Formula  Case  Method  Remark  Energy of the transition state relative to the neutral dangling bond alone and H2 in the gas [eV]
an N dangling bond (backed by two Si) near the interface of Si3N4 on the polar faces of GaN  5.5 Å into the amorphous Si3N4 from interface 1, the Ga face, (0001), of GaN against Si3N4, total charge 0, reaction: N• + H2 → N-H + H  HISS  one path at one site in one model; an end point may not be fully relaxed; more than one step, with one saddle converged; not checked against measurements  1.18